Calculated properties

MS-B86bl predicts that the Zr$_3$Rh$_2$AuAl$_3$(10-10) surface (#189) (6.3 Å film) has a calculated E$_g$ of 0.00 eV.
PBEsol gives the Ge$_{\mathrm{Si}}$ defect in a sheet of ScSiSe$_3$ (1 in 8) a substitution energy E$_{sub}$ of 0.49 eV.
HSE06+D3(BJ) gives the neutral V$_{\mathrm{Se}}$ defect (site 3 of 5) in Ga$_4$Al$_4$Te$_3$Se$_5$ (#156) (48-atom cell, from the pure elements) (remark: doubtful: it includes the strain energy of another functional's geometry) a formation energy E$_f$ of 4.37 eV.
LC-ωPBE predicts that the Na$_{\mathrm{Mg}}$ defect in pseudobrookite-type magnesium dititanate (1 in 6) has a cell spin magnetic moment of 1 Bohr magnetons and a largest local spin magnetic moment μ$_{spin}$ of 0.246 Bohr magnetons.
SCAN+rVV10 predicts that the Te$_{\mathrm{Bi}}$ defect in rhombohedral Ba$_2$BiTaO$_6$ (1 in 4) has a cell spin magnetic moment of 0.999 Bohr magnetons and a largest local spin magnetic moment μ$_{spin}$ of 0.305 Bohr magnetons.
HSE06 gives the CuHg$_2$BS$_4$(100) surface (#82) (10.9 Å film) a calculated direct gap E$_g$,dir of 1.555 eV.
r2SCAN gives the LaNiSi$_2$(11-20) surface (#166) (7.8 Å film) an E$_{vac}$ − E$_F$ of 3.56 eV.
HSE06 gives the (110) surface of KHgTlTe (F-43m) (8.5 Å film) (remark: doubtful: the cells may differ in a second way, such as a distortion that only some of them made, so their differences needn't come from the stated change) a calculated E$_g$ of 1.35 eV.
HSE06 gives MnSeTe (P3m1) a net magnetization of 1.02 μ_B/atom.
HSE06 predicts that InZnVF6 (P312) has a largest local spin magnetic moment μ$_{spin}$ of 1.902 Bohr magnetons.
LDA gives the CaMgP(100) surface (#139) (4.1 Å film) an ionisation energy of 3.21 eV.
mBEEF predicts that the (10-10) surface of AgAl5 (P-3m1) (5.0 Å film) has an E$_{vac}$ − E$_F$ of 4.32 eV.
r2SCAN+rVV10 gives Sb substituting for Pb in MgPbSn2Te4 (P2/m) (1 in 4) a calculated gap between the highest occupied and lowest unoccupied levels of 0.000 eV.
HSE06 gives Ru4Rh5 (I4/mmm) a density of states N(E) averaged over approximately E$_F$ ± 0.4 eV of 0.742 states/eV per atom.
HISS gives the (100) surface of Rh3In (I4/mmm) (3.9 Å film) a density of states N(E) averaged over approximately E$_F$ ± 0.2 eV of 0.758 states/eV per atom.
LDA predicts that the (11-20) surface of Cs2K2HgSb2 (R-3m) (9.1 Å film) (remark: doubtful: it includes the strain energy of another functional's geometry) has a γ$_{surf}$ of 0.31 J/m^2.
LDA gives the (11-20) surface of B4PAs2Sb (R3m) (8.5 Å film) an ionisation energy of 5.21 eV.
vdW-DF gives the Mo$_{\mathrm{Sr}}$ defect in tetragonal STO (#140) (1 in 8) (remark: doubtful: it includes the strain energy of another functional's geometry) a substitution energy E$_{sub}$ of 7.98 eV.
N12 gives the S$_{\mathrm{O}}$ defect in cubic spinel CuRh$_2$O$_4$ (1 in 16) (remark: doubtful: it includes the strain energy of another functional's geometry) a substitution energy E$_{sub}$ of 1.13 eV.
r2SCAN gives the VGeO$_4$(110) surface (#109) (8.9 Å film) a conduction band minimum below the vacuum level of 5.86 eV.
LDA gives the LaSO(110) surface (#64) (8.0 Å film) an ionisation energy of 3.84 eV.
r2SCAN predicts that the Ti$_{\mathrm{Sc}}$ defect (site 2 of 2) in Sc$_2$Ga$_2$AlN$_5$ (#160) (1 in 8) has a substitution energy E$_{sub}$ of 1.19 eV.
HSE12s predicts that the FeRh$_2$In(110) surface (#225) (6.5 Å film) has an E$_{vac}$ − E$_F$ of 4.35 eV.
HSE06+SOC gives NaBaIrH6 (F-43m) a calculated max. energy gap near E$_F$ of 4.197 eV and a calculated gap between the highest occupied and lowest unoccupied levels of 4.197 eV.
r2SCAN predicts that Ti$_3$Sn$_2$N$_5$ (#12) (remark: doubtful: it includes the strain energy of another functional's geometry) has a formation energy per atom of -0.73 eV/atom.
r2SCAN gives the Sc$_5$SiSe$_4$(100) surface (#87) (17.1 Å film) a γ$_{surf}$ of 0.93 J/m^2.
HSE06 predicts that CaAg$_2$Zn$_2$ (#139) (remark: doubtful: it includes the strain energy of another functional's geometry) has a formation energy per atom of -0.17 eV/atom.
PET-MAD-S 1.6 (machine-learned potential) predicts that the (010) surface of YPdGa2 (Cmcm) (10.0 Å film) has a γ$_{surf}$ of 1.24 J/m^2.
r2SCAN predicts that the Ta$_{\mathrm{Ti}}$ defect (next to 2 Al and 10 Ti) in Ti$_8$Al (#139) (1 in 24) has a density of states N(E) averaged over approximately E$_F$ ± 0.4 eV of 1.210 states/eV per atom.
PBEsol gives the Al$_{\mathrm{Si}}$ defect (4-fold site) in Ba$_2$MgAu$_4$Si$_3$ (#115) (1 in 12) a density of states N(E) averaged over approximately E$_F$ ± 0.4 eV of 0.436 states/eV per atom.
r2SCAN gives a (010) film of Ni2SnSb (about 10 Å thick (on the ordered crystal's own axes), with Au for the outermost Sn) an E$_{vac}$ − E$_F$ of 4.83 eV.
r2SCAN predicts that Ru substituting for Ti in tetragonal PbTiO3 (P4mm) (1 in 8) has a cell spin magnetic moment of 2 Bohr magnetons.